r2SCAN with HSE06 band edges gives a Ta3Fe electrode on a-HfSiO4 (remark: a learned potential made the glass; doubtful) a hole barrier of 4.89 eV.